1. IrAsS (Pca21, no. 29): PBEsol lowest optical phonon frequency at Γ (imaginary shown as negative) 126.9 1/cm, average high-frequency dielectric constant 15.34, average lattice thermal conductivity at 300 K 38.98 W m-1 K-1, orientation-averaged phonon thermal conductivity at 300 K for isotopically pure material 39.46 W m-1 K-1, long-wavelength index of refraction (isotropic average) 3.917
2. NiPt2Pd (P4/mmm): PBEsol magnetization M 0.42 μ_B/atom
3. ordered AlP0.6Sb0.4 (I-4m2, no. 119): BEEF-vdW reciprocal of the direction-averaged inverse hole effective mass 0.420 m0
4. ZnRhMg (Amm2, no. 38), +2% isotropic strain within the (100) plane: v2-sregTM electronic density of states near the Fermi level (within about 0.2 eV) 0.259 states/eV per atom
5. MgNaRbO2 (C2/c, no. 15): AM05 electron effective mass m* 0.34 m0
6. CsFr3Br4I4 (Amm2, no. 38): HSE06 formation energy -1.21 eV atom⁻¹
7. wurtzite MgSe (P63mc): MACE-MPA-0+D3(BJ) (machine-learned potential) volume 26.1 A^3/atom
8. Tl2NiBr5 (I4mm): PBEsol magnetization M 0.12 μ_B/atom
9. Sn2AuCu3 (P-3m1, no. 164): HISS electronic density of states near the Fermi level (within about 0.2 eV) 0.238 states/eV per atom
10. ZnLiRbF6 (P312, no. 149): PBEsol (remark: doubtful: a missing or small moment may come from starting with too little spin, or none) lowest optical phonon frequency at Γ (imaginary shown as negative) 62.40 1/cm
11. BaLi2GeO4 (I-42m, no. 121): PBEsol formation energy -2.25 eV atom⁻¹
12. SnIn2CuAu2 (R3m, no. 160): PBEsol length of lattice vector a 4.465 Å, cell parameter along the c axis 22.48 Å, crystallographic density Dx 10.34 g/cm3, ⟨dNN⟩ 2.706 Å